Computed values

| Formula | Symmetry | Case | Method | Remark | Result |
|---|---|---|---|---|---|
| Ba2NaOsO6 | Fm-3m, No. 225 | Ba-site Cs (CsBa), 1/8 substitution | HSE06 | doubtful | net spin moment of the cell 3 μB |
| GaAlO3 | R-3 | Zn substituting for Ga, 1 in 8 | PBEsol | - | net spin moment of the cell 0.999 μB; largest spin moment on one atom 0.105 μB |
| GeSi5N8 | I-4 | neutral N vacancy (next to 1 Ge and 2 Si), 28-atom cell | r2SCAN | - | net spin moment of the cell 0.999 μB; largest spin moment on one atom 0.176 μB |
| bixbyite lutetium oxide | - | neutral Lu-site vacancy (VLu) (site 2 of 2), 40-atom supercell | LDA | - | net spin moment of the cell 2.995 μB; largest spin moment on one atom 0.191 μB |
| Al2SeS | P-6m2 | P substituting for Se, under -2.25% of biaxial strain in the (0001) plane, 1 in 8 | PBE+D3(BJ) | doubtful: the moment doesn't fit the electron count, so bands are partly filled on this k-mesh | net spin moment of the cell 0.556 μB; largest spin moment on one atom 0.058 μB |
| TlPF6 (thallium hexafluorophosphate) | R-3m, No. 166 | Tl-site Pb (PbTl), 1/4 substitution | PBEsol | - | net spin moment of the cell 1 μB; largest spin moment on one atom 0.371 μB |
| Al4AsN3 | P-43m | Si substituting for N, 1 in 12 | HSE06 | doubtful | net spin moment of the cell 0.000 μB; largest spin moment on one atom 0.000 μB |
| β-silicon nitride | P6_3/m, No. 176 | N-site C (CN) (site 2 of 2), 1/16 substitution | PBE | - | net spin moment of the cell 0.999 μB; largest spin moment on one atom 0.359 μB |
| ZrTiS4 | P-3m1, No. 164 | neutral Zr-site vacancy (VZr), 24-atom supercell | vdW-DF-C09 | doubtful: the moment doesn't fit the electron count, so bands are partly filled on this k-mesh | net spin moment of the cell 1.788 μB; largest spin moment on one atom 0.265 μB |
| zinc-blende CdSe | F-43m | In substituting for Cd, 1 in 16 | PBEsol | doubtful | net spin moment of the cell 0.345 μB; largest spin moment on one atom 0.043 μB |
| GaAlN2 | P3m1, No. 156 | neutral Al-site vacancy (VAl), 36-atom supercell | PW91 | - | net spin moment of the cell 3 μB; largest spin moment on one atom 0.241 μB |
| w-boron nitride | P6_3mc, No. 186 | neutral interstitial H atom (H_{i}), (0001)-oriented, in-plane biaxial strain of +2.4%, supercell size 48 atoms | PBE | - | net spin moment of the cell 1 μB |